MACE-MPA-0 (machine-learned potential) run on La2PtN2 [I4/mmm] (remark: without LO-TO splitting) finished: top zone-centre optical mode = 383 cm^-1
r²SCAN run on PtSiS [Pca21] (remark: without LO-TO splitting) finished: top zone-centre optical mode = 452 cm^-1
GGA-PBEsol run on LaCo2Ga5 [Immm] (remark: without LO-TO splitting) finished: top zone-centre optical mode = 337 cm^-1
GGA-PBEsol run on Zr2AuZn [P4/mmm] (remark: without LO-TO splitting) finished: top zone-centre optical mode = 187 cm^-1
PET-OMAD-S (machine-learned potential) run on Rh2PdSn [I4/mmm] (remark: without LO-TO splitting) finished: top zone-centre optical mode = 220 cm^-1
SevenNet-0 (machine-learned potential) run on Lu2Au2Sn [P42/mnm] (remark: without LO-TO splitting) finished: top zone-centre optical mode = 132 cm^-1
SevenNet-l3i5 (machine-learned potential) run on Co5Pd [P4/mmm] (remark: without LO-TO splitting) finished: top zone-centre optical mode = 272 cm^-1
LDA run on Ba2InO4 [I4/mmm] (remark: without LO-TO splitting) finished: top zone-centre optical mode = 640 cm^-1